DFT results

SrBaZr2O6 in P4/mmm, tetragonal by DFT-PBEsol (remark: doubtful) => orientationally averaged effective hole mass (harmonic average) 1.227 m0
Ag2GaAlO4 in C2/m, monoclinic, at 20 GPa by DFT-PBEsol (remark: doubtful) => orientationally averaged effective hole mass (harmonic average) 1.129 m0
Ga3AlP3As in R3m by mBJ => orientationally averaged effective hole mass (harmonic average) 0.324 m0
SnGe2SiO8 in C2/m, +1.5% biaxial strain in the (001) plane by r2SCAN+D3(BJ) => orientationally averaged effective hole mass (harmonic average) 1.417 m0
ZnO, uniaxially strained by +1% along [1-100] by PBE+U => orientationally averaged effective hole mass (harmonic average) 0.602 m0 [lab value: unstrained ZnO (wurtzite, P63mc): hole mass = 0.59 m_e]
1T-HfS2 in P-3m1, trigonal, biaxial ε∥ = -1.5%, (0001) plane by PBE+D3(BJ) => orientationally averaged effective hole mass (harmonic average) 0.610 m0, strain-induced change in total energy 6.030 meV/atom, avg. in-plane stress (+ = tension) -2.699 GPa
InAlO3 in R3c, rhombohedral by BLYP+D3 (remark: doubtful) => orientationally averaged effective hole mass (harmonic average) 2.844 m0
LiNbO3-type LiTaO3, uniaxially strained by -1% along [11-20] by DFT-PBEsol (remark: doubtful) => orientationally averaged effective hole mass (harmonic average) 1.971 m0
NbAsO5 in P4/nmm, tetragonal, uniaxially strained by +2% along [110] by RPBE (remark: doubtful) => orientationally averaged effective hole mass (harmonic average) 2.137 m0
Sc2InGaO6 in R3, rhombohedral, biaxially strained by -2.25% in the (0001) plane, cell otherwise fixed by DFT-PBEsol (remark: doubtful) => orientationally averaged effective hole mass (harmonic average) 2.005 m0, strain-induced change in total energy 19.13 meV/atom
ordered MoS0.25Se1.75 in Cm, monoclinic, uniaxially strained by +1.6% along [010] by GFN1-xTB (tight binding) (remark: doubtful: it relaxed to a cell whose proportions differ from the given one's by over 8%) => orientationally averaged effective hole mass (harmonic average) 1.235 m0, strain-induced change in total energy 1.847 meV/atom, applied uniaxial stress (σ > 0 for tension) 1.813 GPa
MgZnO2 in P-4m2, +2.4% biaxial strain in the (001) plane, other dimensions held by DFT-PBEsol => orientationally averaged effective hole mass (harmonic average) 0.793 m0, strain-induced change in total energy 11.02 meV/atom, avg. in-plane stress (+ = tension) 6.157 GPa
Ga3Al3AsP5 in P1, triclinic, at 0.5 GPa by DFT-PBE => orientationally averaged effective hole mass (harmonic average) 0.261 m0
MnHfO3 in R3c, rhombohedral, biaxial ε∥ = +0.75%, (0001) plane by DFT-PBE (remark: doubtful) => orientationally averaged effective hole mass (harmonic average) 6.475 m0
InGa2AlO6 in Cm, monoclinic, uniaxially strained by -1% along [001] by DFT-PBE (remark: doubtful) => orientationally averaged effective hole mass (harmonic average) 3.024 m0
ZrGeSi2O8 in Cmm2 by AM05 => orientationally averaged effective hole mass (harmonic average) 1.736 m0
Li3AgO3 in P42/mnm by DFT-PBE => orientationally averaged effective hole mass (harmonic average) 1.730 m0, VRH shear modulus G 33.88 GPa, Young's modulus (Voigt–Reuss–Hill average) 88.16 GPa, c11 121.2 GPa, c12 49.80 GPa, c13 52.82 GPa
AlB3N3P in Cm by vdW-DF-C09 (remark: doubtful) => orientationally averaged effective hole mass (harmonic average) 0.449 m0
BiAsO4 in I41/a, -1% biaxial strain in the (001) plane by AM05 => orientationally averaged effective hole mass (harmonic average) 1.008 m0
GeSn2N4 in Pm, monoclinic, at 2 GPa by DFT-PBE (remark: doubtful) => orientationally averaged effective hole mass (harmonic average) 2.066 m0
Ta2NbVO10 in Pmm2, orthorhombic by DFT-PBE => orientationally averaged effective hole mass (harmonic average) 2.301 m0
MgCdZn2O4 in C2, C2 order by DFT-r2SCAN => orientationally averaged effective hole mass (harmonic average) 0.838 m0, total-energy difference E − E(ordered Amm2) -14.13 meV/atom
CdZnS2 in P3m1, -0.75% uniaxial strain along [1-100] by GLLB-SC => orientationally averaged effective hole mass (harmonic average) 0.496 m0
orthorhombic NaH2N, under uniaxial strain of +4.5% in the [001] direction, other dimensions fixed by mBJ (remark: doubtful) => orientationally averaged effective hole mass (harmonic average) 4.572 m0
Mg3CdZn2S6 in P3m1, trigonal by DFT-PBEsol => orientationally averaged effective hole mass (harmonic average) 0.605 m0, VRH shear modulus G 20.90 GPa, Young's modulus (Voigt–Reuss–Hill average) 56.57 GPa, c11 93.80 GPa, c12 52.72 GPa
Ga2B3P5 in Imm2, -1.2% uniaxial strain along [001] by DFT-r2SCAN (remark: doubtful) => orientationally averaged effective hole mass (harmonic average) 0.271 m0
ZrOS in P3m1, trigonal by DFT (LDA) => orientationally averaged effective hole mass (harmonic average) 0.460 m0
KBaZrNbO6 in F-43m, cubic, biaxial ε∥ = +0.8%, (001) plane by DFT (LDA) => orientationally averaged effective hole mass (harmonic average) 1.336 m0, strain-induced change in total energy 2.220 meV/atom, avg. in-plane stress (+ = tension) 3.333 GPa
CsAlH4 in Cmc21, orthorhombic by DFT-PBE (remark: doubtful) => orientationally averaged effective hole mass (harmonic average) 0.921 m0
Li2TaNbO6 in R-3, -0.75% uniaxial strain along [0001] by DFT-PBE => orientationally averaged effective hole mass (harmonic average) 1.808 m0, strain-induced change in total energy 0.457 meV/atom, applied uniaxial stress (σ > 0 for tension) -1.598 GPa
YScAl2O6 in P-3m1, trigonal, at the lattice parameters of YLuAl2O6 by DFT-PBEsol => orientationally averaged effective hole mass (harmonic average) 1.147 m0
ScInN2 in R-3m by DFT (LDA) => orientationally averaged effective hole mass (harmonic average) 0.414 m0